Computed values

Compound, Symmetry, Case, Functional, Remark, Result
cubic GaAs, -, "complex of a sulfur dopant on an arsenic site and a vacancy on the gallium sublattice, charge -1, spin 1/2, about Cs symmetry, nucleus: As with 4 Ga at 2.45 to 2.47 Å, 4.17 Å from the atom with the most spin, mean of 2 alike", DD-PBE0 on HSE06 geometries, "rough, as it's sensitive to the k-mesh", quadrupole coupling eQVzz/h of ⁷⁵As 10.0 MHz
wurtzite GaN, -, "complex of an arsenic dopant on a nitrogen site and fluorine at an interstitial site, charge 0, spin 1/2, about Cs symmetry, nucleus: As with 1 F at 2.15 Å and 4 Ga at 2.30 to 2.40 Å, part of the defect and with the most spin", DD-PBE0 on HSE06 geometries, this charge is never the stable one, quadrupole coupling eQVzz/h of ⁷⁵As 248 MHz; net spin on the atom (in its Voronoi cell) 0.372 electrons
rutile GeO2, P42/mnm, "As on Ge's site next to N on O's site, charge +1, spin 1/2, about Cs symmetry, nucleus: As with 5 O at 1.81 to 1.86 Å and 1 N at 1.88 Å, part of the defect, 1.88 Å from the atom with the most spin", r2SCAN on HSE06 geometries, -, quadrupole coupling eQVzz/h of ⁷⁵As -62.6 MHz; net spin on the atom (in its Voronoi cell) -0.009 electrons
4H-SiC, P63mc, "As on Si's site next to Cl on C's site, 4H polytype, charge +1, spin 1/2, on the hexagonal site of C and the hexagonal site of Si, about Cs symmetry, nucleus: As with 3 C at 1.91 Å and 3 Si at 2.51 Å, part of the defect, 4.23 Å from the atom with the most spin", HSE06, -, quadrupole coupling eQVzz/h of ⁷⁵As -211 MHz; field-gradient asymmetry η 0.04; net spin on the atom (in its Voronoi cell) 0.001 electrons